First-principles data

[r²SCANh] Bi2 O13 Pb2 Ti4 (No. 44): ΔH_f = -2.43 eV/atom